At the PET-MAD-S 1.6 (machine-learned potential) level, ordered Ga0.4Al0.6As in R3m shows an elastic constant C44 of 34.99 GPa, a Poisson's ratio (Hill average) of 0.251, a Vickers hardness (empirical estimate) of 6.030 GPa, a longitudinal speed of sound in a polycrystal of 5.272 km/s, a transverse speed of sound in a polycrystal of 3.041 km/s and an elastic Debye temperature of 354.1 K.